crystal  system  theory  remark  result
hydroxylated monoclinic HfO2(-111), with 2.3 terminal OH and 2.3 bridging OH per nm², then modified (OH replaced by F: 4.6 per nm²)  recoil ejection of HfF from the surface, kick along the outward normal to the group HfF as a whole with ligands that it shared with its neighbours, which has 5 Hf-O, 1 Hf-F and 1 F-Hf bonds to the surface and whose Hf lies 1.19 Å below the highest atom, 1.31 nm² cell at 0 K, one trajectory after a recoil of 19.54 eV  r2SCAN molecular dynamics  may be off, as the trajectory didn't conserve energy well  ΔPE at 13.5 fs 2.22 eV; ΔPE at 24.76 fs 4.52 eV; ΔPE at 39.91 fs 7.44 eV; ΔPE at 57.35 fs 9.83 eV; ΔPE at 78.63 fs 10.72 eV; ΔPE at 112.2 fs 11.95 eV
Si(111) with a monolayer of F in on-top sites (one per top-layer Si)  recoil ejection of Si from the surface, kick along the outward normal to the Si atom, which has 4 Si-Si bonds to the surface and lies 2.36 Å below the highest atom, 1.15 nm² cell at 0 K, one trajectory after a recoil of 13.01 eV  r2SCAN molecular dynamics  -  ΔPE at 5.8 fs 1.26 eV; ΔPE at 12.03 fs 3.08 eV; ΔPE at 17.71 fs 4.61 eV; ΔPE at 25.49 fs 6.29 eV; ΔPE at 34.48 fs 7.10 eV; ΔPE at 42.85 fs 7.67 eV